First-principles data

When a shorted Hf0.5Zr0.5O2-based FeCAP (Pca21 phase, (111) orientation) with Ir(111) electrodes (6 cation planes thick, ordered alloy, fcc Ir strained to fit the film, abrupt single-domain model, polarization counted from cubic fluorite, polarized from bottom to top, with one O vacancy just under cation plane 6 from the bottom (by its place in the cubic fluorite), on a site that is fourfold in the bulk, one per 45 Å², neutral cell, planes counted from the interface that the polarization points away from) is calculated with r2SCAN+rVV10 (remark: not checked against measurements), the out-of-plane polar cation-anion offset in cation plane 1 is 0.09 Å, the out-of-plane polar cation-anion offset in cation plane 2 is 0.14 Å, the out-of-plane polar cation-anion offset in cation plane 3 is 0.13 Å, the out-of-plane polar cation-anion offset in cation plane 4 is 0.13 Å, the out-of-plane polar cation-anion offset in cation plane 5 is 0.10 Å and the out-of-plane polar cation-anion offset in cation plane 6 is 0.39 Å.